LiC (lithium carbide) (space group P63/mmc)
functional: WC
remark: doubtful: it includes the strain energy of another functional's geometry
E_form: 2.09 eV atom⁻¹
measured: Li2C2 (orthorhombic, Immm): formation enthalpy -59.5 kJ/mol, or -0.154 eV/atom (298.15 K)

TlInClBr (space group P4mm)
functional: MACE-MPA-0 (machine-learned potential)
E_form: -0.93 eV atom⁻¹

SnSi5Ge6 (space group P3m1)
functional: PBEsol
E_form: 0.06 eV atom⁻¹

SmCo9Ge4 (samarium cobalt germanide) (space group I4/mcm)
functional: PBE
E_form: -0.26 eV atom⁻¹

IrO2 (iridium oxide) (space group Pa-3)
functional: optB88-vdW
E_form: -1.12 eV atom⁻¹
measured: IrO2 (P42/mnm): formation enthalpy -0.838 eV/atom (298 K)

MnFe2Ge (space group Fm-3m)
functional: PBE
remark: not the ground state
E_form: -0.12 eV atom⁻¹

HfTaNb2C4 (space group Cmmm)
functional: PBE
E_form: -0.74 eV atom⁻¹

Al4InN5 (space group Immm)
functional: PET-OMat-S (machine-learned potential)
E_form: -0.84 eV atom⁻¹

ordered Ta0.75Nb0.25Si (space group Pmmm)
functional: revTPSS
remark: doubtful: it includes the strain energy of another functional's geometry
E_form: -0.11 eV atom⁻¹

HgAlInS2Se2 (space group C2)
functional: PBE
E_form: -0.61 eV atom⁻¹

TiNb (space group R-3m)
functional: PET-OMat-S (machine-learned potential)
E_form: 0.16 eV atom⁻¹

Eu7Co4InGa12 (space group P4/m)
functional: PBE+U
E_form: -0.33 eV atom⁻¹

ZnTe5 (zinc telluride) (space group Pmna)
functional: PBEsol
E_form: 0.12 eV atom⁻¹

YSc2Ga2N5 (yttrium scandium gallium nitride) (space group R3m)
functional: RPBE
remark: doubtful: it includes the strain energy of another functional's geometry
E_form: -0.86 eV atom⁻¹

ordered Nb0.5Ta0.5C (space group P-6m2)
functional: PBE
E_form: -0.48 eV atom⁻¹

Ga2Ge2Te5 (space group P-3m1)
functional: rev-vdW-DF2
E_form: -0.13 eV atom⁻¹

Ge7S3Se4 (space group R3m), R3m order with 29% unlike pairs
functional: MACE-MPA-0 (machine-learned potential)
E_form: -0.21 eV atom⁻¹

intermetallic MnFeNi4Pt2 (space group P-4m2)
functional: PBE
E_form: -0.20 eV atom⁻¹

MgAl2SiO6 (space group P-6m2)
functional: vdW-DF-C09
E_form: -2.70 eV atom⁻¹

niobium tin carbide MAX phase (space group P63/mmc)
functional: AM05
remark: doubtful: it includes the strain energy of another functional's geometry
E_form: -0.54 eV atom⁻¹

2H-copper gallium oxide (space group P63/mmc)
functional: PBE+D4
remark: doubtful: it includes the strain energy of another functional's geometry
E_form: -1.34 eV atom⁻¹

MgB2ZrO6 (space group R-3)
functional: PBEsol
E_form: -2.89 eV atom⁻¹

CaMgAsBr (space group Pmm2)
functional: PET-OMat-S (machine-learned potential)
E_form: -1.08 eV atom⁻¹

ordered AlP0.5As0.25Sb0.25 (space group Pmm2)
functional: PBE
E_form: -0.44 eV atom⁻¹